Ag2SnSiS4 in Pmn21 / r²SCAN / m_h* (∥ a): 0.29 m_e / m_h* along b: 0.92 m_e / m_h* along c: 8.3 m_e
Tl3YNp2Te6 in C2/m / r²SCAN+rVV10 / m_h* along b: 0.27 m_e / m_h* at 7° from [101]: 0.29 m_e / m_h* at 2° from [10−1]: 1.0 m_e
Pb2In2Si2O9 in Pna21 / r²SCAN / m_h* along c: 3.5 m_e / m_h* (∥ a): 18 m_e / m_h* along b: 34 m_e
gallium telluride in C2/m / r²SCAN+rVV10 / hole effective mass m_h* at 10° from the (100) normal: 0.18 m_e / hole effective mass at 10° from the c axis: 0.88 m_e / m_h* along b: 1.7 m_e; vs measured: GaTe (monoclinic, C2/m): hole mass = 1.34 m_e
silver tetracyanoaurate in P2/c / r²SCAN / m* of holes at 8° from the a-axis: 4.9 m_e / m_h* along b: 7.4 m_e / hole effective mass m_h* at 8° from the (001) normal: 22 m_e
2H-barium cobaltite in P63/mmc / r²SCAN+U / m* of holes parallel to the (001) plane: 1.9 m_e / m_h* along c: 3.8 m_e
RbCaCdCl5 in C2/c / r²SCAN+rVV10 / m_h* at 8° from [101]: 3.1 m_e / m_h* along b: 15 m_e / m_h* at 13° from [10−1]: 18 m_e
FrLi3Te2 in C2/m / r²SCAN+rVV10 / hole effective mass m_h* at 3° from the (001) normal: 0.52 m_e / m_h* along b: 2.3 m_e / m* of holes at 3° from the a-axis: 2.8 m_e
Na2ZnU2(C2O4)6·4H2O in P-1 / r²SCAN+U / m_h* (∥ a): 6.1 m_e
ScNbNi2Sn2 in R3m / r²SCAN / m* of holes parallel to the (001) plane: 0.91 m_e / m_h* along c: 11 m_e
SnAs4Se7 in P-3m1 / r²SCAN+rVV10 / m* of holes parallel to the (001) plane: 0.43 m_e / m_h* along c: 2.4 m_e
BaCe2ZnS5 in I4/mcm / r²SCAN / m* of holes parallel to the (001) plane: 20 m_e
Na3TbEr2Te6 in C2/m / r²SCAN+rVV10 / m_h* along b: 0.36 m_e / m_h* (∥ a): 0.36 m_e / hole effective mass m_h* normal to the (001) plane: 2.4 m_e
Ag2GeF8 in C2/m / r²SCAN+rVV10 / m_h* along b: 1.7 m_e / m_h* along c: 2.3 m_e
Tb2HfS5 in Pnma / r²SCAN / m_h* along c: 0.51 m_e / m_h* along b: 0.77 m_e / m_h* (∥ a): 1.0 m_e
Pa2OBr8 in Immm / r²SCAN+rVV10 / m_h* along c: 2.8 m_e / m_h* along b: 3.3 m_e / m_h* (∥ a): 4.2 m_e
Rb3PrTb2Te6 in C2/m / r²SCAN+rVV10 / m_h* along b: 0.38 m_e / m_h* (∥ a): 0.39 m_e / hole effective mass m_h* normal to the (001) plane: 2.4 m_e
C7H7BrN2S in P-1 / r²SCAN+rVV10 / m_h* at 5° from [101]: 3.4 m_e / m_h* at 21° from [1−1−1]: 9.4 m_e / m_h* at 8° from [110]: 16 m_e
C11H21O2P in P-1 / r²SCAN+rVV10 / m_h* (∥ a): 1.7 m_e / m_h* at 7° from [01−1]: 38 m_e
C16H16N2O5S in P21 / r²SCAN+rVV10 / m_h* (∥ a): 2.5 m_e / m_h* along b: 27 m_e
Na4GeS4 in P-421c / r²SCAN / m* of holes parallel to the (001) plane: 1.4 m_e / m_h* along c: 2.2 m_e
K4FeP2S8 in P-1 / r²SCAN+rVV10 / m_h* along b: 4.8 m_e / m_h* at 3° from [10−1]: 35 m_e
K4PtP2S8 in P-1 / r²SCAN+rVV10 / hole mass m_h at 6° off the b-axis: 2.6 m_e / hole effective mass at 8° from the c axis: 4.9 m_e / hole effective mass m_h* at 7° from the (100) normal: 13 m_e
Ti2V(PO4)3 in R-3c / r²SCAN+U / m* of holes parallel to the (001) plane: 10 m_e / m_h* along c: 2.0 m_e